{"formula": "Zr5Ge3N", "sg": "P63/mcm", "case": "P substituting for N, 1 in 4", "xc": "PET-OMat-S (machine-learned potential)", "substitutional energy [eV]": 1.3}